DFT results

| compound | symmetry | theory | result |
|---|---|---|---|
| TiCaN$_{2}$ | Pna2$_{1}$ | r2SCAN meta-GGA | magnitude of e²qQ/h at the Ti site 16.5 MHz; maximum titanium nuclear quadrupole resonance (NQR) frequency 3.52 MHz |
| IrMn$_{2}$Ge | P4/mmm | r2SCAN meta-GGA | electronic density of states at the Fermi level N(E$_{F}$) 0.36 per eV per atom |